DFT results

## CoScZn2 (Cmcm, orthorhombic)
DFT-r2SCAN results
abs(C_Q) for Co: 34.6 MHz
highest Co NQR frequency: 7.37 MHz
EFG tensor eigenvalue V_zz for Zn: -3.54 ×10²¹ V/m²
η_Q(Zn): 0.19
abs(C_Q) for Zn: 10.4 MHz
highest Zn NQR frequency: 3.11 MHz

## CoCr3V4 (Pmmm, orthorhombic)
DFT-r2SCAN results
interband imaginary permittivity ε″ at 0.5 eV: 58
interband imaginary permittivity ε″ at 0.75 eV: 47
interband imaginary permittivity ε″ at 1 eV: 42
interband imaginary permittivity ε″ at 1.25 eV: 37
interband imaginary permittivity ε″ at 1.5 eV: 28
interband imaginary permittivity ε″ at 2 eV: 28

## Hf6NO (P-31c, trigonal)
DFT-r2SCAN results
5d-projected local density of states at the Fermi level per eV per hafnium atom: 0.74
2p-projected local density of states at the Fermi level per eV per oxygen atom: 0.051
2p-projected local density of states at the Fermi level per eV per nitrogen atom: 0.088

## Ca3(SeO3)2Cl2 (C2)
DFT-HSE06 results
calculated minimum vertical gap between the valence and conduction bands: 5.55 eV
calculated E_g (with SOC): 5.53 eV

## Ir2RhW (Ama2, orthorhombic)
DFT-r2SCAN results
elastic stiffness constant C11: 671 GPa
elastic stiffness constant C12: 220 GPa
elastic stiffness constant C13: 226 GPa
elastic stiffness constant C22: 626 GPa
elastic stiffness constant C23: 213 GPa
elastic stiffness constant C33: 619 GPa

## Mg2Pd3O8 (C2/m)
DFT-r2SCAN results
bulk/shear modulus ratio: 2.62
longitudinal sound velocity v_L: 6.08 km/s
shear wave velocity: 3.06 km/s
mean sound velocity v_m: 3.43 km/s
Debye temperature (Θ_D): 455 K
minimum lattice thermal conductivity κ_min: 1.3 W m⁻¹ K⁻¹

## Be2O7Rb2Si2 (Pnn2, orthorhombic)
DFT-r2SCAN results
c-axis hole effective mass: 3.3 m_0
a-axis hole effective mass: 3.5 m_0
b-axis hole effective mass: 6.4 m_0

## Co9Nb2Zr (R-3m, rhombohedral)
DFT-r2SCAN results
magnetic moment: 1.14 μB/atom